4H-silicon carbide in No. 186, Cd_Si center, ground-state configuration in each charge state by DFT-r2SCAN (remark: not checked against measurements) -> V_rel (q = 0) 10.3 Å^3, formation energy sensitivity to equibiaxial tensile strain in the (001) plane for the defect with charge 0, ∂E_form/∂ε -199 meV/%, formation energy change per unit tensile strain under [100] uniaxial stress, defect charge 0 -80 meV/%
α-quartz SiO2 in P3221, Os on Si's site, in its lowest form at each charge by DFT-HSE06 (remark: not checked against measurements) -> Ω_rel for q = -1 with EF at the valence-band maximum 14.6 Å^3, relaxation volume at charge -1, Fermi level at the bottom of the conduction band -2.2 Å^3
diamond cubic Si in Fd-3m, Zn on Si's site next to interstitial O, in its lowest form at each charge by DD-r2SCAN -> V_rel (q = 0) 6.3 Å^3, min. slope of formation energy vs. (001) biaxial tensile strain across orientational variants of the defect, charge 0 -119 meV/%, (dE_f/dε_∥)_max over orientations, (001) biaxial strain, tension positive, q = 0 92 meV/%, minimum ∂E_form/∂ε over orientations, uniaxial tension along [110] with lateral relaxation, charge state 0 -73 meV/%, highest slope of formation energy vs. tensile strain among defect orientations, uniaxial stress along [110], charge 0 159 meV/%
gallium nitride, Hg_Ga center, ground-state configuration in each charge state by DFT-r2SCAN (remark: not checked against measurements) -> V_rel (q = 0) 9.7 Å^3, formation energy sensitivity to equibiaxial tensile strain in the (001) plane for the defect with charge 0, ∂E_form/∂ε -143 meV/%, minimum ∂E_form/∂ε over orientations, uniaxial tension along [100] with lateral relaxation, charge state 0 -82 meV/%, highest slope of formation energy vs. tensile strain among defect orientations, uniaxial stress along [100], charge 0 -32 meV/%
baddeleyite (zirconia), Fe_Zr center, ground-state configuration in each charge state by DFT-r2SCAN (remark: not checked against measurements) -> Ω_rel for q = -2 with EF at the valence-band maximum 3.1 Å^3, relaxation volume at charge -2, Fermi level at the bottom of the conduction band 2.8 Å^3
ferroelectric orthorhombic hafnium oxide, N_O-Si_Hf pair, ground-state configuration in each charge state by DFT-r2SCAN (remark: not checked against measurements) -> Ω_rel for q = +1 with EF at the valence-band maximum 2.1 Å^3, relaxation volume at charge +1, Fermi level at the bottom of the conduction band 3.8 Å^3, sensitivity of the defect formation energy to biaxial tensile strain in the (001) plane, charge state +1, electron chemical potential at the VBM 18 meV/%, ∂E_form/∂ε for [100] uniaxial loading with free lateral relaxation, tensile strain positive, charge +1, Fermi energy at the VBM -17 meV/%
alpha-alumina in No. 167, C_Al-N_O pair, ground-state configuration in each charge state by DD-r2SCAN (remark: not checked against measurements) -> V_rel (q = 0) 0.8 Å^3, formation energy sensitivity to equibiaxial tensile strain in the (001) plane for the defect with charge 0, ∂E_form/∂ε 120 meV/%, minimum ∂E_form/∂ε over orientations, uniaxial tension along [100] with lateral relaxation, charge state 0 26 meV/%, highest slope of formation energy vs. tensile strain among defect orientations, uniaxial stress along [100], charge 0 54 meV/%
beta-Ga2O3 in C2/m, Li on Ga's site next to a vacancy of O, in its lowest form at each charge by DFT-HSE06 (remark: not checked against measurements) -> Ω_rel for q = +1 with EF at the valence-band maximum 3.2 Å^3, relaxation volume at charge +1, Fermi level at the bottom of the conduction band 10.7 Å^3
iridium in No. 225, Au_Ir center by DFT-r2SCAN -> relaxation volume V_rel calculated with a supercell of 216 lattice sites 3.1 Å^3, shortest defect–Ir distance 2.76 Å, Bader charge on the Au point-defect atom -0.12 e
gallium phosphide, N_i center, in the lowest-lying minimum on its diffusion path by DFT-r2SCAN (remark: not checked against measurements) -> Ω_rel for q = -1 with EF at the valence-band maximum 10.2 Å^3, relaxation volume at charge -1, Fermi level at the bottom of the conduction band 13.3 Å^3
Ag in Fm-3m, Nb on Ag's site by DFT-r2SCAN (remark: it's magnetic in only some functionals) -> relaxation volume V_rel calculated with a supercell of 216 lattice sites 2.5 Å^3, shortest defect–Ag distance 2.91 Å, Bader charge on the Nb point-defect atom 1.07 e, Nb defect site moment along the supercell's total magnetic moment 1.61 μ_B
L12 scandium trialuminide, Cu_Sc center by DFT-r2SCAN (remark: not checked against measurements) -> trace of the relaxation volume tensor -4.1 Å^3, minimum dE_f/dε over defect orientations for biaxial tensile strain in the (001) plane 32 meV/%, biaxial strain coefficient of the defect formation energy ((001) plane, tensile positive), highest value over all orientations 52 meV/%, rate of change of the formation energy with uniaxial-stress tensile strain along [100], lowest value over orientations 5 meV/%, dE_f/dε for uniaxial stress ∥ [100] (ε > 0 in tension, max. over orientations) 21 meV/%